We ran r²SCAN+SOC on Fe3Nb (space group No. 221) and found that its net magnetic moment is 1.20 μB per atom.